First-principles data

SnScSbTe₄, free-standing 2D crystal / GGA-PBE / computed band gap 0.6 eV
CoAg₂ (Fm-3m, no. 225) / optB86b-vdW (remark: doubtful: it includes the strain energy of another functional's geometry) / formation energy 0.8 eV/atom
ordered In₀.₅Ga₀.₅P (P3m1, no. 156), +2% [0001] uniaxial strain / GGA-PBEsol / energy relative to the unstrained cell 3.765 meV/atom / uniaxial stress, positive in tension 2.832 GPa
Mg₂Hg₄S₃Se₃ (P3m1, no. 156) / HSE / computed band gap 0.6 eV
GaAlSe₃ (Cm, no. 8) / GGA-PBEsol / mean distance from the Se site to its first shell of neighbours 2.522 Å
E-phase TiNiSi / GGA-PBEsol / density of states within about 0.4 eV of the Fermi level 0.533 states/eV per atom
Li₂TaNbO₆ (C2/c, no. 15) / GGA-PBE (remark: doubtful: it includes the strain energy of another functional's geometry) / energy relative to the C2 order -0.015 meV/atom
cubic CaZrO3 (Pm-3m), at 4.5 GPa / GW (G0W0@PBE) / computed band gap 5.2 eV
RuCoNi2 (R-3m) / GGA-PBEsol / Drude plasma energy (along c) 4.878 eV / resistivity times mean free path, ρλ (mean over directions) 5.271 10⁻¹⁶ Ω m² / resistivity times mean free path, ρλ (in the basal plane) 4.578 10⁻¹⁶ Ω m² / resistivity times mean free path, ρλ (along c) 7.558 10⁻¹⁶ Ω m²
Ga₆AlInP₈ (Pm, no. 6), +1.6% [010] uniaxial strain / GLLB-SC / hole mass (harmonic mean over directions) 0.251 m_e
Si₆CGe₅ (P3m1, no. 156), -3% equibiaxial strain in (0001) / GGA-PBEsol / computed band gap 0.0 eV
AgAuSn (I4/mmm, no. 139) / GGA-PBE / computed band gap 0.0 eV
In2Ga2AlN5 (Imm2) / HSE06@PBE / computed band gap 1.6 eV
PbCrO₂ (P4/mmm, no. 123) / GGA-PBE / computed band gap 0.0 eV
Fe2P-type Pd₂Si, -1.2% [1-100] uniaxial strain / GGA-PBEsol / density of states within about 0.2 eV of the Fermi level 0.207 states/eV per atom / energy relative to the unstrained cell 0.711 meV/atom / uniaxial stress, positive in tension -1.249 GPa
cubic perovskite CaCrO₃, under 2.5 GPa / GGA-PBE / net magnetic moment 0.4 μB/atom